[r2SCAN+rVV10] Pt2NiAl (space group P4/mmm, No. 123), (2 1 2) face: E_surf = 2.34 J m⁻²
[r²SCAN] LiCaBiMoO6 (space group Pna2_1, No. 33), (1 1 0) face: E_surf = 0.41 J m⁻²